{"compound": "GeSi3", "space_group": "Imm2", "system": "biaxial ε∥ = +1.5%, (010) plane", "method": "DFT (PBE)", "calculated band gap [eV]": 0.5}
{"compound": "wurtzite indium(III) antimonide", "system": "biaxial ε∥ = +0.5%, (11-20) plane", "method": "revPBE+D3(BJ)", "strain energy Es [meV/atom]": 0.333, "average in-plane normal stress (+ tensile, − compressive) [GPa]": 0.384}
{"compound": "Lu2CoGe4", "space_group": "Cmcm", "method": "DFT (PBE)", "lattice parameter a [Å]": 3.951, "unit cell dimension b [Å]": 34.12, "c [Å]": 3.894}
{"compound": "Ge5C3", "space_group": "P-43m", "method": "GFN1-xTB (tight binding)", "bulk modulus B [GPa]": 121}
{"compound": "Li6NBr3", "space_group": "Fm-3m", "system": "at 8 GPa", "method": "HSE06@PBE", "calculated band gap [eV]": 3.7}
{"compound": "corundum-type V2O3", "space_group": "R-3c", "system": "+2% uniaxial strain along [1-100]", "method": "DFT (PBE)", "net spin moment [μB per atom]": 0.0}
{"compound": "nickel monoaluminide (NiAl)", "space_group": "P4/nmm", "system": "at the lattice parameters of NiCu", "method": "DFT (PBE)", "calculated band gap [eV]": 0.0, "observed": "unstrained NiAl (CsCl structure, Pm-3m): band gap = 0 eV (metallic, no gap)"}
{"compound": "Zn2SSe", "space_group": "R3m", "method": "PBE+D3(BJ)", "calculated Eg (direct) [eV]": 1.500}
{"compound": "θ-TaN", "space_group": "P-6m2", "system": "-0.5% biaxial strain in the (0001) plane", "method": "CHGNet 0.3.0 (machine-learned potential)", "strain energy Es [meV/atom]": 0.539, "average in-plane normal stress (+ tensile, − compressive) [GPa]": -1.713}
{"compound": "Nb3W2Mo", "space_group": "P3m1", "system": "ε_[11-20] = +0.8%, uniaxial", "method": "optB88-vdW", "average DOS within approximately ±0.2 eV of the Fermi level [states/eV per atom]": 0.614, "strain energy Es [meV/atom]": 0.661, "uniaxial stress σ (positive in tension) [GPa]": 1.504}
{"compound": "PtNiCu3", "space_group": "P3m1", "method": "DFT (PBE)", "remark": "doubtful", "average DOS within approximately ±0.2 eV of the Fermi level [states/eV per atom]": 0.771}
{"compound": "Ga4Al2SbPAs4", "space_group": "C2", "method": "DFT (PBEsol)", "shortest center-to-vertex distance in the Ga coordination polyhedron [Å]": 2.401, "longest Ga–X distance (X = first-shell neighbor) [Å]": 2.584}
{"compound": "Mg5CdO6", "space_group": "Cm", "method": "DFT-LDA", "reciprocal of the direction-averaged inverse hole effective mass [m0]": 2.721}
{"compound": "Pb2ZrSnO6", "space_group": "Pmm2", "system": "on the lattice of Pb2TiSnO6", "method": "DFT (r2SCAN)", "calculated Eg (direct) [eV]": 3.260}
{"compound": "Sc2PbZrO6", "space_group": "Pmn2_1", "method": "DFT (PBE)", "reciprocal of the direction-averaged inverse hole effective mass [m0]": 1.954}
{"compound": "Ge2BiGaTe5", "space_group": "P3m1", "system": "ε_[1-100] = +2%, uniaxial", "method": "DFT-LDA", "calculated band gap [eV]": 0.0}